Simulation summary

rVV10 run on CuO [P4/nmm, No. 129] finished: lattice parameter a = 3.871 angstrom, unit-cell parameter c = 3.233 angstrom, ρ_calc = 5.454 g cm⁻³, mean distance to the closest neighbouring atom = 1.963 angstrom [experiment: CuO (tenorite, C2/c): density = 6.4 g/cm³]
DFT (PBE) run on Pb5CdTe6 [C2/m, No. 12] finished: lattice parameter a = 23.84 angstrom, b-axis lattice constant = 4.597 angstrom, unit-cell parameter c = 7.955 angstrom, ρ_calc = 7.730 g cm⁻³, mean distance to the closest neighbouring atom = 3.199 angstrom, cell angle beta (conventional cell) = 109.4 deg
DFT (PBE) run on Ga2SbB3N6 [P3m1, No. 156] finished: lattice parameter a = 2.892 angstrom, unit-cell parameter c = 15.81 angstrom, ρ_calc = 5.475 g cm⁻³, mean distance to the closest neighbouring atom = 1.716 angstrom
PBE+D3(BJ) run on W2Re2S4TeSe3 [Pm, No. 6], under 1 GPa pressure finished: lattice parameter a = 5.591 angstrom, b-axis lattice constant = 3.205 angstrom, unit-cell parameter c = 12.46 angstrom, ρ_calc = 9.167 g cm⁻³, mean distance to the closest neighbouring atom = 2.445 angstrom, minimum distance from Re to its nearest neighbors = 2.360 angstrom
DFT (PBE) run on Cu2H2OS [Pm, No. 6], -0.8% (001) biaxial strain finished: lattice parameter a = 4.259 angstrom, b-axis lattice constant = 3.730 angstrom, unit-cell parameter c = 4.468 angstrom, ρ_calc = 4.145 g cm⁻³, mean distance to the closest neighbouring atom = 1.486 angstrom, minimum distance from Cu to its nearest neighbors = 2.001 angstrom
DFT (PBE) run on La2MoSbTe2 [P-4m2, No. 115] finished: lattice parameter a = 4.157 angstrom, unit-cell parameter c = 10.21 angstrom, ρ_calc = 7.064 g cm⁻³, mean distance to the closest neighbouring atom = 3.099 angstrom
DFT (PBEsol) run on CrFeHgZn [P4mm], at 8 GPa (remark: not the ground state) finished: lattice parameter a = 3.060 angstrom, unit-cell parameter c = 5.901 angstrom, ρ_calc = 11.23 g cm⁻³, mean distance to the closest neighbouring atom = 2.564 angstrom
DFT (PBEsol) run on CsTe2O6 [R-3m] finished: lattice parameter a = 7.344 angstrom, unit-cell parameter c = 18.32 angstrom, ρ_calc = 5.635 g cm⁻³, mean distance to the closest neighbouring atom = 2.088 angstrom [experiment: a = 7.292, c = 18.332 Å]
DFT (PBEsol) run on MgZnO2 [R-3m], -3% uniaxial strain along [0001] finished: lattice parameter a = 3.030 angstrom, unit-cell parameter c = 14.18 angstrom, ρ_calc = 5.377 g cm⁻³, mean distance to the closest neighbouring atom = 2.102 angstrom, minimum distance from O to its nearest neighbors = 2.093 angstrom, largest O–ligand distance in the first coordination shell = 2.129 angstrom
PBE+U run on EuPb6F12Br2 [P-6] finished: lattice parameter a = 10.51 angstrom, unit-cell parameter c = 4.065 angstrom
r2SCAN meta-GGA run on TiSiC2 [P3m1, No. 156] finished: lattice parameter a = 3.188 angstrom, unit-cell parameter c = 21.29 angstrom, ρ_calc = 3.545 g cm⁻³, mean distance to the closest neighbouring atom = 1.933 angstrom
r2SCAN meta-GGA run on Y2HfTiO7 [Cm, No. 8], under 5 GPa pressure finished: lattice parameter a = 25.34 angstrom, b-axis lattice constant = 3.701 angstrom, unit-cell parameter c = 5.719 angstrom, ρ_calc = 6.402 g cm⁻³, mean distance to the closest neighbouring atom = 1.977 angstrom, minimum distance from Y to its nearest neighbors = 2.172 angstrom
DFT (PBE) run on Na3H6TaO7 [R3], +2.4% biaxial strain in the (0001) plane finished: lattice parameter a = 8.960 angstrom, unit-cell parameter c = 7.860 angstrom, ρ_calc = 3.354 g cm⁻³, mean distance to the closest neighbouring atom = 1.466 angstrom, minimum distance from Na to its nearest neighbors = 2.351 angstrom, largest Na–ligand distance in the first coordination shell = 2.603 angstrom
DFT (PBE) run on Tb2NiSi2 [C2/m, No. 12] finished: lattice parameter a = 10.28 angstrom, b-axis lattice constant = 4.193 angstrom, unit-cell parameter c = 10.10 angstrom, cell angle beta (conventional cell) = 118.5 deg
DFT (PBEsol) run on zinc-blende ZnO, +3% (111) biaxial strain finished: lattice parameter a = 4.612 angstrom, ρ_calc = 5.520 g cm⁻³, mean distance to the closest neighbouring atom = 1.988 angstrom, minimum distance from Zn to its nearest neighbors = 1.988 angstrom, largest Zn–ligand distance in the first coordination shell = 2.002 angstrom, strain perpendicular to the (111) plane = -2.563 % [experiment: unstrained ZnO (zinc-blende, F-43m): a = 4.47 Å; unstrained ZnO (zincite, P63mc): density = 5.7 g/cm³]
PBE+D3(BJ) run on In3GaTeSe3 [P3m1, No. 156], +2.4% (0001) biaxial strain finished: lattice parameter a = 4.126 angstrom, unit-cell parameter c = 32.88 angstrom, ρ_calc = 5.337 g cm⁻³, mean distance to the closest neighbouring atom = 2.673 angstrom, minimum distance from Te to its nearest neighbors = 2.808 angstrom, largest Te–ligand distance in the first coordination shell = 2.810 angstrom